Calculations on Ta7Co (space group I4/mmm) with DFT-PBEsol yield a bulk modulus B0 of 212 GPa.

Calculations on Au7Mn2 (space group P-31m) with DFT-PBEsol (remark: not the ground state) yield a bulk modulus B0 of 153 GPa.

Calculations on LaCr2AlO6 (space group R3) with DFT-PBEsol (remark: not the ground state) yield a bulk modulus B0 of 194 GPa.

Calculations on Ag2CdGeS3Te (space group Pc) with PET-OMAD-S (machine-learned potential) yield a bulk modulus B0 of 35 GPa.